DFT results

According to DFT (LDA), Ag2CuAl3 (P3m1, No. 156) has a density of states N(E) averaged over approximately EF ± 0.4 eV of 0.316 states/eV per atom.
According to r²SCAN+rVV10, a neutral Se vacancy defect (next to 1 Pt and 2 Ti) in TiPtSe2Te2 (Pm, No. 6) (24 atoms/cell) has a density of states N(E) averaged over approximately EF ± 0.4 eV of 0.316 states/eV per atom.
At the DFT-PBEsol level, Br incorporated on the Se sublattice in ordered In0.6Ga0.4Te0.6Se0.4 (C2/m, No. 12) (with 25% bromine) shows a density of states N(E) averaged over approximately EF ± 0.4 eV of 0.440 states/eV per atom.
According to r²SCAN+rVV10, Pt3SSe5 (R3, No. 146) has a density of states N(E) averaged over approximately EF ± 0.4 eV of 0.124 states/eV per atom.
According to DFT (r2SCAN), Sb substituting for Si in TiSi (Cmmm) (1 in 16) has a density of states N(E) averaged over approximately EF ± 0.4 eV of 0.576 states/eV per atom.
According to DFT-PBEsol, vanadium incorporated on the Ta sublattice in TaW2MoN4 (P-3m1, No. 164) (1 out of 4) has a density of states N(E) averaged over approximately EF ± 0.4 eV of 0.434 states/eV per atom.
According to optB88-vdW, Fe substituting for Nb (next to 6 S) in Nb2S3Se (P3m1) (1 in 8) (remark: doubtful) has a density of states N(E) averaged over approximately EF ± 0.4 eV of 0.476 states/eV per atom.
According to DFT-PBEsol, Si incorporated on the Al sublattice (10-fold site) in PtCuAl4 (R-3m, No. 166) (1 out of 16) has a density of states N(E) averaged over approximately EF ± 0.4 eV of 0.333 states/eV per atom.